r2SCAN+rVV10 predicts that the etch step (*Ge)(*GeF)(*Si)SiF + HF(g) → (*Ge)(*Si)SiF2 + *GeHF (HF breaking the Si-Ge dimer bond) on F-terminated Si0.5Ge0.5(100)-(2×1) surface with one F per dimer atom (Si site with initial d(Si–F) = 1.59 Å, d(Si–Si) = 2.36 Å, d(Si–Ge) = 2.39, 2.47 Å, 1.22 nm² supercell) (remark: one random arrangement of the alloy) has a ZPE correction to the activation energy from the adsorbed state of -0.07 eV, a zero-point correction to the apparent activation barrier, measured from the separated reactants of 0.00 eV, a zero-point energy contribution to the adsorption energy prior to reaction of 0.08 eV and a ZPVE correction to ΔE_rxn (product relative to separated reactants) of 0.03 eV. scalar-relativistic PBE0 gives a pair of neutral Si and I atoms in vacuum (most stable electronic state found, E = 0 for the dissociated atoms) (remark: not checked against measurements) an interaction energy at a separation of 0.6 Å of 824.0 eV, an interaction energy at a separation of 0.7 Å of 502.3 eV, an interaction energy at a separation of 0.8 Å of 310.3 eV, an interaction energy at a separation of 0.9 Å of 199.1 eV, an interaction energy at a separation of 1 Å of 132.9 eV and an interaction energy at a separation of 1.1 Å of 91.11 eV. r2SCAN+rVV10 gives V_O at the 180° (010) DW in polar o-phase HfO2 (Pca2_1) (no sign change of the tetragonal X_2⁻ mode, polar layers in register, net charge +2, defect at fractional position (0.25, 0.25, 0.25) of the nonpolar parent, O site with CN = 4, wall area 53 Å² per defect) (remark: not checked against measurements; the wall slides freely from some places; uncorrected for its images' field, which can attract the wall) a binding energy of the defect to the domain wall, positive for attraction of 0.793 eV. TASK predicts that interstitial H near the interface of Al2O3 on Al0.25Ga0.75N(0001) (1.4 Å into the amorphous Al2O3 from interface 1, the Ga face, (0001), of Al0.25Ga0.75N against Al2O3, bonded to 1 H at charge +1, bonded to 1 Al + 1 Ga at charge -1) (remark: one site in one model; a metastable level in HSE06; the defect moves or rebonds away from this site; the same calculation in HSE06 missed its lab check) has a defect transition level (+1/0) above E_V of Al0.25Ga0.75N of 2.81 eV. r2SCAN predicts that a Zn atom (bonded to 4 O at 1.91 to 2.22 Å) in low-density non-crystalline InGaZnO4 (mass density 5.24 g/cm³) (undefected host, quenched structure no. 3) (remark: such values missed their lab check; a learned potential made the glass; the sign means little, as η is near 1) has a C_Q(⁶⁷Zn) of 31.5 MHz and an EFG asymmetry parameter η of 0.92. transition-state theory on optB88-vdW//r2SCAN+rVV10 gives the reaction [C5H6O2]H* + Hf(OtBu)4 → [C5H6O2]Hf(OtBu)3* + tBuOH (Hf(OtBu)4 = tetrakis(tert-butoxo)hafnium) at a full inhibitor layer of acetylacetone (enol) (bound by Hacac → C5H7O2* + ½ H2; 2.5 per nm²) on clean (0001) facet of Ru (at a gas pressure of 10 Pa, in a 1.57 nm² simulation cell) (remark: not checked against measurements; with estimated vibrations) a lg(r_net / s⁻¹) per site, competing pathways excluded, T = 150 °C of -4.3, a lg(r_net / s⁻¹) per site, competing pathways excluded, T = 250 °C of -4.2 and a lg(r_net / s⁻¹) per site, competing pathways excluded, T = 350 °C of -4.2. HSE06 (partly with r2SCAN force constants) + T-matrix and Boltzmann transport predicts that Zr on Zn's site in wurtzite ZnO [P63mc] (charge +2, no free-carrier scattering, 1e20 defects/cm³, averaged over directions) (remark: the same calculation in r2SCAN missed its lab check on dopants that give free carriers; the defect's scattering is probably a little low; the change in the bonds probably reaches beyond the atoms calculated) has a lattice thermal conductivity at room temperature with defect scattering from force-constant changes only of 34.9 W m⁻¹ K⁻¹. transition-state theory on HSE06-D3(BJ)//r2SCAN+rVV10 predicts that acetic acid adsorbed on a-TiO2 with a surface OH coverage of 4.1 per nm² (in-plane cell area 1.46 nm²) (remark: not checked against measurements; one patch of a glass that a learned potential made) has an Arrhenius E_a for molecular desorption at 250 °C of 1.23 eV, a lg(k_des/s⁻¹), molecular desorption, T = 150 °C of 3.5, a lg(k_des/s⁻¹), molecular desorption, T = 250 °C of 6.3, a lg(k_des/s⁻¹), molecular desorption, T = 350 °C of 8.1 and a lg(k_des/s⁻¹), molecular desorption, T = 450 °C of 9.5. rev-vdW-DF2//r2SCAN+rVV10 predicts that bis(cyclopentadienyl)dihydridomolybdenum adsorbed on a full inhibitor layer of acetylacetone (enol) (bound by Hacac + NH2* → C5H7O2* + NH3; 3.4 per nm²), less one molecule per cell, on amorphous Si3N4 film surface with NH2 and NH site densities of 4.3 and 4.3 nm⁻², respectively (in-plane cell area 1.16 nm²) (remark: not checked against measurements; one patch of a glass that a learned potential made; the slab has a lower form) has a molecular ΔE_ads (negative for binding) of -0.67 eV. r2SCAN-D4//ωB97X-D3(BJ) gives the gas-phase dissociative ionization e⁻ + SiF3(acac) → SiF2(acac)⁺ + F + 2 e⁻ (acac: acetylacetonato) (remark: not checked against measurements) a thermochemical reaction threshold ΔE(0 K) of 11.30 eV. r2SCAN-D4//ωB97X-D3(BJ) gives gaseous SeH(iPr) (name: hydrido(isopropyl)selenium) (remark: not checked against measurements; not a one-electron transition, so may not be a spectrum's first strong band; the ion is at best metastable) a VDE (anion optimizes to a loose complex of fragments) of 2.15 eV. r2SCAN+rVV10 gives NEt3 adsorbed on Si(100)-(2×1), with one H on each dimer atom (molecular adsorption, coverage 0.85 nm⁻²) a Q_Bader(adsorbate), net of 0.00 e and a shift in the local vacuum level above the surface upon adsorption of -0.26 eV. scalar-relativistic r2SCAN gives a pair of neutral Fe and Mo atoms in vacuum (lowest-energy electronic solution found) an energy gap between the two lowest electronic configurations found at 2 Å of 0.23 eV. r2SCAN on HSE06 geometries gives arsenic replacing silicon complexed with phosphorus replacing silicon in quartz (SiO2) [P3_221] (charge -1, spin 1/2, about C1 symmetry, nucleus: O with 1 P at 1.45 Å, 2.76 Å from the atom with the most spin) (remark: this charge is never the stable one; in a test radical the isotropic part was over 25% off the all-electron value) a ¹⁷O hyperfine coupling (A_xx + A_yy + A_zz)/3 of -56.5 MHz and a uniaxial hyperfine constant b of the oxygen-17 nucleus (A∥ = a + 2b) of -3.27 MHz. scalar-relativistic LDA predicts that an isolated pair of neutral Mg and Kr atoms (lowest electronic state found, relative to the separate atoms) (remark: not checked against measurements) has an interaction energy at a separation of 1.1 Å of 60.77 eV, an interaction energy at a separation of 1.2 Å of 43.12 eV, an interaction energy at a separation of 1.3 Å of 30.44 eV, an interaction energy at a separation of 1.4 Å of 21.35 eV, an interaction energy at a separation of 1.5 Å of 14.94 eV and an interaction energy at a separation of 1.6 Å of 10.46 eV. r2SCAN+rVV10 gives the reaction Hf(NMe2)4 → C8H23HfN4* + H* (by C-H scission; Hf(NMe2)4 = tetrakis(dimethylamido)hafnium) at a full inhibitor layer of ethanol (bound by EtOH → C2H5O* + ½ H2; 4.2 per nm²), less one molecule per cell, on bare Pt(111) (1.67 nm² cell) (remark: not checked against measurements; from a constrained structure, not a true saddle) a transition-state energy relative to the separated reactants of -1.82 eV and an E_TS(inhibited) − E_TS(uninhibited), each at its best site of 1.70 eV. LDA predicts that wurtzite AlN co-doped with Zn (8.33% of cation sites) and Hf (8.33% of cation sites) ((0001) thin film under +3% biaxial strain, one quasirandom Al40Zn4Hf4N48 supercell) (remark: the same calculation in r2SCAN+rVV10 missed its lab check) has an ion-clamped dielectric constant perpendicular to c of 5.01 and a high-frequency relative permittivity ε_∞ along c of 5.31. LDA predicts that tetragonal (P42/nmc) ZrO2 with Sc on 6.25% of the cation sites and compensating vacancies on 1.56% of the O sites (clamped to the polar phase's (001) plane at 0% biaxial strain, in its own lowest orientation, one quasi-random Zr30Sc2O63 cell) (remark: not checked against measurements) has a theoretical electronic band gap (counting any defect levels) of 3.9 eV. ωB97X-D3(BJ) gives gaseous IrF2(OH) (name: difluoro(hydroxo)iridium) a zero-point vibrational energy of 0.488 eV, a lowest harmonic frequency of 165 cm-1 and a highest harmonic frequency of 3775 cm-1. HSE06 on r2SCAN geometries predicts that an O atom (bonded to 3 Ga at 1.84 to 1.94 Å) in amorphous Ga2O3 (undefected host, quenched structure no. 2) (remark: such values missed their lab check; a learned potential made the glass) has an oxygen-17 quadrupolar coupling C_Q of 5.53 MHz. r2SCAN+rVV10 predicts that the reaction Sr-O + H2O → Sr-OH + H-O of one molecule with one Sr-O bond in a-SrTiO3 (at a representative 2.59 Å Sr–O bond, with the attacked Sr coordinated by 7 O, and the leaving O by 1 Ti and 3 Sr at 89°, 97° and 110° to that bond) (remark: this method missed its lab check on reaction energies; a learned potential made the glass; other bonds change too; the search is unsure in glasses with a metal; the attacked bond doesn't fully break) has a ΔG of reaction at 25 °C, 1 bar per gas of 0.58 eV, a ΔG of reaction at 400 °C, 1 bar per gas of 1.21 eV and a ΔG of reaction at 900 °C, 1 bar per gas of 2.02 eV. scalar-relativistic PBE0 predicts that a pair of neutral Ag and Ba atoms in vacuum (most stable electronic state found, E = 0 for the dissociated atoms) (remark: not checked against measurements) has an interaction energy at a separation of 2.4 Å of -0.184 eV and an interaction energy at a separation of 2.6 Å of -0.900 eV. transition-state theory on optB88-vdW//r2SCAN+rVV10 gives the reaction Mo(NtBu)2(NMe2)2 → Mo(NtBu)(NMe2)2* + NtBu* (Mo(NtBu)2(NMe2)2 = bis(tert-butylimido)bis(dimethylamido)molybdenum) at a full inhibitor layer of butylphosphonic acid (bound by BuPO3H2 → PC4H10O3* + ½ H2; 5.9 per nm²), less one molecule per cell, on clean (110) facet of Mo (at a gas pressure of 10 Pa, in a 1.54 nm² simulation cell) (remark: not checked against measurements; a structure isn't fully relaxed; a surface atom is drawn up, over an unknown barrier; from a constrained structure, not a true saddle; its electronic state is in doubt; the final products' energy is unknown; the reference layer relaxed to a lower form; with estimated vibrations) a lg(r_net / s⁻¹) per site, competing pathways excluded, T = 150 °C of -81.8, a lg(r_net / s⁻¹) per site, competing pathways excluded, T = 250 °C of -67.4 and a lg(r_net / s⁻¹) per site, competing pathways excluded, T = 350 °C of -57.6. HSE06 predicts that self-trapped holes (a peroxide at charge +2) in amorphous In-Ga-Zn oxide (In:Ga:Zn = 1:2:1) (on atoms within a few Å of an O site at the top of the valence band, originally bonded to Ga at 1.92 Å, Zn at 1.92 Å, Zn at 1.95 Å, In at 2.41 Å) (remark: a learned potential made the glass; not checked against measurements, and a related check on crystals missed; one site in one model) has a (+2/0) defect level below the bottom of the conduction band of 1.35 eV and a (+2/0) defect level above the top of the valence band of 1.21 eV. r2SCAN+rVV10 gives the tetragonal P42/nmc phase of HfO2 with P substituting on 12.5% of the cation sublattice, charge-balanced by vacancies on 3.12% of the cation sites (no applied stress, one SQS realization with cell contents Hf27P4O64) (remark: the tetragonal cell is distorted, and is tetragonal only on average) a mean P charge state from Bader partitioning, positive for electron loss of 3.88 e, a mean Hf charge state from Bader partitioning, positive for electron loss of 2.73 e and a mean O charge state from Bader partitioning, positive for electron loss of -1.40 e. r2SCAN+rVV10 gives the polar Pca2₁ phase of HfO2 with 6.25 cat.% Gd and compensating vacancies on 1.56% of O sites ((111) thin film under -1% biaxial strain, one quasirandom Hf30Gd2O63 supercell) a volume/cation of 33.21 Å³, a mean polar displacement of the anions from their fluorite sites of 0.279 angstrom and a mean biaxial stress (tension positive) of -3.8 GPa. r2SCAN (VASP) gives substitutional Ge solute on the Sc site at a coherent (111) twin boundary in Al3Sc [Pm-3m] (mirror-related twin domains, vs. its bulk position) (remark: not checked against measurements; the reference site may not be converged) an E_seg (0.0 Å from the fault midplane, coordinated by 12 Al) of -0.169 eV, an E_seg (2.3 Å from the fault midplane, coordinated by 12 Al) of -0.151 eV and an E_seg (4.7 Å from the fault midplane, coordinated by 12 Al) of 0.032 eV. r2SCAN+rVV10 gives a free-standing (100) film of 6 cation layers cut from rutile (P42/mnm) SnO2 (2×1 cell, with 1 × (O replaced by 2 F) on each face per 30 Å² cell) (remark: not checked against measurements) a mean cation q_Bader (cation layer 1 from the surface, two-face average) of 2.57 e, a mean cation q_Bader (cation layer 2 from the surface, two-face average) of 2.60 e and a mean cation q_Bader (cation layer 3 from the surface, two-face average) of 2.60 e. HSE06 gives a Si dangling bond (backed by two N and one O) near the interface of SiO2 on Si3N4 (0.7 Å into the amorphous Si3N4 from interface 2) (remark: one site in one model; this method missed its lab check) a Fermi level above the amorphous Si3N4 VBM at which charge states 0 and -1 have equal formation energy of 2.37 eV. r2SCAN-D4/SMD//B3LYP-D4 gives the aqueous cleavage of the Si-Si bond of SiH2(OH)-SiF3 (a cluster model of silicon) by water (3 further explicit waters, in pure water, associative path) (remark: this method missed its lab check) a ΔG(separated reactants → reactant complex) at 25 °C of 9.3 kJ mol⁻¹, a ΔG for forming the first intermediate, an adduct, from the separate reactants at 25 °C of 29.5 kJ mol⁻¹, a ΔG(IM2) relative to isolated reactants (adduct, T = 25 °C) of 47.1 kJ mol⁻¹, a Gibbs free energy change ΔG from the free reactants to the 3rd intermediate (bond broken, central atom bearing a new group) at 25 °C of 38.5 kJ mol⁻¹ and a ΔG of the product complex vs. separated reactants (25 °C) of -96.1 kJ mol⁻¹. r2SCAN-D4//ωB97X-D3(BJ) predicts that an intermediate of the gas-phase silylation Ir(CH2CHCH2)(CO)3 + Si2H6 → Ir(SiH3)(CO)3 + SiH3CH2CHCH2 (singlet, whose only reacting bonds are the old Ir-C and the new Ir-Si) (remark: not checked against measurements) has an enthalpy minus the summed enthalpies of the isolated reactants, all at 298 K of -63.9 kJ mol⁻¹. PBEsol ΔSCF on r2SCAN geometries predicts that the oxygen vacancy complexed with the yttrium vacancy in cubic Y2O3 [Ia-3] (charge -1, on the Y site with 6 O at 2.25 to 2.33 Å, atom: O with 3 Y at 2.12 to 2.21 Å, 2.6 Å from the defect) (remark: such values missed their lab check) has a ΔBE(O 1s) vs. defect-free bulk of -1.06 eV.